Re on W's site in free-standing monolayer 2H-WSe2 / r2SCAN+rVV10 (remark: a lower bound, as the guest's own compounds aren't counted; not checked against measurements) / neutral defect formation energy under W-rich conditions, with μ_Re referenced to hcp Re: 1.55 eV / neutral defect formation energy under Se-rich conditions, with μ_Re referenced to hcp Re: -0.07 eV
S adatom on freestanding 1L-MoS<sub>2</sub> (2H, biaxial strain ε = +2%) / rev-vdW-DF2 (remark: not checked against measurements) / E<sub>form</sub> of the neutral defect relative to bulk α-S: 1.01 eV / formation energy of the neutral defect under Mo-rich conditions: 2.33 eV / formation energy of the neutral defect under S-rich conditions: 1.01 eV
gold atom replacing tellurium in a free-standing 2H-MoTe<sub>2</sub> monolayer / r2SCAN+rVV10 (remark: not checked against measurements) / formation energy when neutral (from fcc Au and solid Te): 2.49 eV